crystal & case & method & remark & log10(k/s⁻¹) from the adsorbed state at 250 °C \\
\hline
amorphous HfO2 with 6.7 OH per nm² & reaction [C4H9S]* + GaMe3 → Me* + [C4H9S]GaMe2 (GaMe3 = trimethylgallium) at a full inhibitor layer of butanethiol (bound by BuSH + OH* → C4H9S* + H2O; 3.3 per nm²), 1.19 nm² cell, gas at 10 Pa & transition-state theory on HSE06-D3(BJ)//r2SCAN+rVV10 & not checked against measurements; from a constrained structure, not a true saddle; one patch of a glass that a learned potential made; the products lie above the transition state; with estimated vibrations & 0.3 \\